transition-state theory on ωB97M-V//r2SCAN+rVV10 predicts that the reaction O-H* + Hf(OiPr)4 → O-Hf(OiPr)3* + iPrOH (Hf(OiPr)4 = tetraisopropoxohafnium) at a full inhibitor layer of bis(dimethylamino)dimethylsilane (bound by SiMe2(NMe2)2 + H* → SiC4H12N* + C2H7N; 2.1 per nm²), less one molecule per cell, on a-SiO2 with an OH site density of 4.1 sites/nm² (1.45 nm² cell, gas at 10 Pa) (remark: not checked against measurements; an unconfirmed saddle; crowded by its periodic images; one patch of a glass that a learned potential made; the reference layer relaxed to a lower form; the separated products may be too high; the slab has a lower form; with estimated vibrations) has a log10 of the site-normalized net reaction rate in s⁻¹ at 150 °C, with competing channels neglected of 4.1, a log10 of the site-normalized net reaction rate in s⁻¹ at 250 °C, with competing channels neglected of 4.1 and a log10 of the site-normalized net reaction rate in s⁻¹ at 350 °C, with competing channels neglected of 3.9.